Q: What does SevenNet-l3i5 (machine-learned potential) give for lithium silver tantalum oxide (LiAgTa2O6) in #155 (remark: doubtful: the cell and its end members may not have kept one structure)?
A: The energy of mixing from AgTaO3 and LiTaO3 in the R-3c structure is 18.92 meV/atom.